Simulation summary

Formula  Symmetry  Case  Method  Remark  Result
melt-quenched amorphous InGaZnO4 (quench rate 3 K/ps)  -  O atom (neighbours Ga at 1.86 Å (which has 4 O), Zn at 2.02 Å (4 O), Zn at 2.08 Å (4 O), Zn at 2.17 Å (4 O); 2.56 Å from the defect) at an O vacancy (charge +2; the missing O was bonded to 1 In and 2 Ga; nearest metals Ga at 2.4 Å, Zn at 2.7 Å, Ga at 2.7 Å, In at 2.8 Å and Zn at 2.8 Å), broadened by 1 eV, energy scale aligned to the experimental peak of ZnO  LAK with a full core hole on r2SCAN geometries  not checked against measurements; a learned potential made the glass  peak cross-section of the O K-edge absorption (1st of 3 peaks) 1.21 Mb; peak cross-section of the O K-edge absorption (2nd of 3 peaks) 0.39 Mb; peak cross-section of the O K-edge absorption (3rd of 3 peaks) 0.42 Mb
Co_Al defect 2.4 Å below the Al(111) surface  -  -  RPBE on rescaled rev-vdW-DF2 geometries  the same calculation in rev-vdW-DF2 missed its lab check on pure metals; a lower magnetic state may have been missed; reference state: a lower magnetic state may have been missed  segregation energy (from the like site 4.7 Å deep, negative if this site is favored) 0.12 eV
Al(CH3)Br* dissociation into AlBr* and CH3* on Mo(111)  -  -  RPBE//rev-vdW-DF2  -  activation barrier from the adsorbed reactant 0.34 eV
beta-gallium(III) oxide  C2/m, no. 12  interstitial O complexed with interstitial O (O_i–O_i), charge 0, on the O site with 3 Ga at 1.84 to 1.94 Å, atom: O with 3 Ga at 1.84 to 1.90 Å, 2.5 Å from the defect  r2SCAN ΔSCF  such values missed their lab check  core-level O 1s binding-energy shift (relative to the same site in the perfect crystal) -0.48 eV; core-level O 1s binding-energy shift (relative to the mean over O's sites in the perfect crystal) -0.70 eV; initial-state part of the O 1s shift (relative to the same site in the perfect crystal) -0.51 eV; final-state (screening) part of the O 1s shift (relative to the same site in the perfect crystal) 0.03 eV